Calculated properties

Compound  Case  Method  Remark  E_ads of the molecule (negative = bound) [eV]
β-Si3N4(0001) with 6.0 OH/nm² and 6.0 NH/nm²  HfCl4 adsorbed, 1.50 nm² cell  optB88-vdW//r²SCAN+rVV10  not checked against measurements; includes a surface proton's move; the slab has a lower form  -1.51
amorphous SiO2 with a methylated surface, used as a model of SiOCH, having 2.8 Si-CH3 and 1.4 OH per square nanometer  tricarbonyl(trimethylenemethane)ruthenium adsorbed, 1.45 nm² cell  HSE06-D3(BJ)//r²SCAN+rVV10  not checked against measurements; one patch of a glass that a learned potential made; the slab may have a lower form  -0.70
bare W(110)  bis(tert-butylimido)bis(dimethylamido)molybdenum adsorbed on a full inhibitor layer of ethanol (bound by EtOH → C2H5O* + ½ H2; 6.7 per nm²), 1.48 nm² cell  r²SCAN+rVV10  not checked against measurements  -0.81
bare TiN(100)  MoO2Cl2 adsorbed on a full inhibitor layer of pyrrole (bound by pyrrole → C4H4N* + ½ H2; 3.9 per nm²), 1.78 nm² cell  r²SCAN+rVV10  not checked against measurements; the inhibitors move aside, over an unknown barrier  -2.40
adsorbate-free Si0.5Ge0.5(100) with p(2×2) dimer buckling  SiH4 adsorbed, 1.22 nm² cell  optB88-vdW//r²SCAN+rVV10  not checked against measurements; one random arrangement of the alloy  -0.38
amorphous Al2O3 surface with an OH density of 7.2 nm⁻²  1-hexyne adsorbed, 1.11 nm² cell  ωB97M-V//r²SCAN+rVV10  not checked against measurements; includes a surface proton's move; one patch of a glass that a learned potential made; the slab has a lower form  -0.93
clean Mo(110)  MoOCl4 adsorbed on a full inhibitor layer of acetylacetone (enol) (bound by Hacac → C5H7O2* + ½ H2; 3.3 per nm²), less one molecule per cell,, 1.54 nm² cell  rev-vdW-DF2//r²SCAN+rVV10  not checked against measurements  -3.35
clean Cu(111)  HfCl4 adsorbed on a full inhibitor layer of pyridine (bound by pyridine → C5H4N* + ½ H2; 4.7 per nm²), less one molecule per cell,, 1.48 nm² cell  r²SCAN+rVV10  not checked against measurements; it binds more strongly between the inhibitors  -0.73
hydroxylated monoclinic ZrO2 (-111) surface with a bridging OH density of 4.5 nm⁻²  MoO2Cl2 adsorbed on a full inhibitor layer of butanal (bound by butanal + H* → C4H9O*; 3.0 per nm²), less one molecule per cell,, 1.33 nm² cell  HSE06-D3(BJ)//r²SCAN+rVV10  not checked against measurements  -2.51
chlorinated m-HfO2(-111) (2.3 terminal Cl/nm², 6.9 bridging Cl/nm²)  (dimethylamino)trimethylsilane adsorbed, 1.31 nm² cell  optB88-vdW//r²SCAN+rVV10  not checked against measurements; includes the strain of a crowded layer  -0.66
clean Ru(0001)  tricarbonyl(trimethylenemethane)ruthenium adsorbed on a full inhibitor layer of pyridine (bound by pyridine → pyridine*; 2.5 per nm²), 1.57 nm² cell  rev-vdW-DF2//r²SCAN+rVV10  not checked against measurements  -0.54
clean TiSi2(001) with the C54 structure  HfCl4 adsorbed on a full inhibitor layer of butylphosphonic acid (bound by BuPO3H2 → PC4H10O3* + H*; 3.8 per nm²), less one molecule per cell,, 1.57 nm² cell  optB88-vdW//r²SCAN+rVV10  not checked against measurements; includes a rearrangement of the surface; the slab has a lower form  -2.01
amorphous TiO2 with 4.1 OH per nm²  bis(ethylcyclopentadienyl)ruthenium adsorbed on a full inhibitor layer of acetic acid (bound by AcOH + OH* → C2H3O2* + H2O; 4.1 per nm²), less one molecule per cell,, 1.46 nm² cell  HSE06-D3(BJ)//r²SCAN+rVV10  not checked against measurements; one patch of a glass that a learned potential made  -1.27
clean Co(0001)  tetrakis(dimethylamido)hafnium adsorbed on a full inhibitor layer of acetic acid (bound by AcOH → C2H3O2* + ½ H2; 6.8 per nm²), 1.47 nm² cell  rev-vdW-DF2//r²SCAN+rVV10  not checked against measurements  -0.56
H-terminated Si(100)-(2×1), one H per surface dimer atom  TiI4 adsorbed, 1.18 nm² cell  optB88-vdW//r²SCAN+rVV10  not checked against measurements  -0.62
disordered RuO2 layer on Ru(0001), with 3.8 OH per nm² (a model of ruthenium's native oxide)  HfCl4 adsorbed on a full inhibitor layer of bis(dimethylamino)dimethylsilane (bound by SiMe2(NMe2)2 + H* → SiC4H12N* + C2H7N; 1.9 per nm²), less one molecule per cell,, 1.57 nm² cell  r²SCAN+rVV10  not checked against measurements; one patch of a glass that a learned potential made  -2.09